Calculated properties

[r2SCAN+rVV10] LiBa8Ag7Te8F8 [I-4m2], (102) surface: γ_surf = 0.52 J/m2
[r2SCAN+rVV10] Cs1 I5 Pb2 [I4/mcm, no. 140], (2 1 3) surface plane: γ_surf = 0.24 J/m2
[r2SCAN+rVV10] Mn1 Se4 Si2 [R-3m, no. 166], (0001) surface plane: γ_surf = 0.16 J/m2
[DFT-r2SCAN] O4 V1 Zn2 [P4_122, no. 91], (1 0 3) surface plane (remark: may be polar): γ_surf = 1.06 J/m2
[DFT-r2SCAN] Ge1 O5 Pb1 Sr1 [C2/c, no. 15], (1 0 0) surface plane: γ_surf = 0.58 J/m2
[DFT-r2SCAN] Cd1 Cl4 Na2 [Pbam, no. 55], (1 0 1) surface plane: γ_surf = 0.25 J/m2
[DFT-r2SCAN] germanium, (1 1 1) surface plane: γ_surf = 1.35 J/m2; vs measured: surface energy = 1.1 J/m² ((111) face)
[DFT-r2SCAN] O6 Rh1 Sr2 Ta1 [I4/m, no. 87], (1 2 1) surface plane (remark: may be polar): γ_surf = 1.60 J/m2
[DFT-r2SCAN] Bi4 Cu4 O32 S1 W7 [P1, no. 1], (1 0 -1) surface plane: γ_surf = 0.44 J/m2
[DFT-r2SCAN] Al1 Ga1 Sb2 [R3m, no. 160], (11-26) surface plane: γ_surf = 0.69 J/m2
[r2SCAN+rVV10] Hg1 Te4 Zn3 [Pmn2_1, no. 31], (1 0 0) surface plane: γ_surf = 0.34 J/m2
[DFT-r2SCAN] Al1 Ga1 O4 Zn1 [Imma, no. 74], (1 1 0) surface plane (remark: may be polar): γ_surf = 2.04 J/m2
[DFT-r2SCAN] Al3 Ga1 U2 [R-3m, no. 166], (0001) surface plane: γ_surf = 1.38 J/m2
[DFT-r2SCAN] Hf2 N3 Zr2 [C2/m, no. 12], (2 0 1) surface plane: γ_surf = 1.92 J/m2
[DFT-r2SCAN] Ga3 Sr2 [Cmcm, no. 63], (0 1 0) surface plane: γ_surf = 0.40 J/m2
[r2SCAN+rVV10] LiNbO3-type PbZnO3, (11-26) surface plane: γ_surf = 1.33 J/m2
[DFT-r2SCAN] Ti12Sn3O30(NO2) [C2], (11-1) surface: γ_surf = 1.02 J/m2
[r2SCAN+rVV10] Al1 Cu2 Ga1 S4 [I-4, no. 82], (1 0 2) surface plane: γ_surf = 0.82 J/m2
[r2SCAN+rVV10] N2 O2 S2 Se1 [C2/c, no. 15], (4 0 -1) surface plane: γ_surf = 0.19 J/m2
[DFT-PBEsol] Si1 Ti2 [I4/mcm, no. 140], (0 0 1) surface plane: γ_surf = 2.49 J/m2
[DFT-r2SCAN] Mo2 O6 Sc1 [P4_2/mnm, no. 136], (1 1 0) surface plane: γ_surf = 0.94 J/m2
[DFT-r2SCAN] Ba2 In1 O6 Ru1 [P-3m1, no. 164], (01-12) surface plane: γ_surf = 1.12 J/m2
[r2SCAN+rVV10] Ni4Sb3Te5 [R3], (11-23) surface, no spin: γ_surf = 0.68 J/m2
[DFT-r2SCAN] Sm2BeGa2O7 [P-421m], (110) surface: γ_surf = 1.47 J/m2